DFT results

We ran r2SCAN on Pd₄SnSe₈ in F-43m, cubic and found that its ⟨V_Bader⟩(Pd) is 16.3 Å3, its ⟨V_Bader⟩(Sn) is 25.6 Å3 and its ⟨V_Bader⟩(Se) is 27.7 Å3.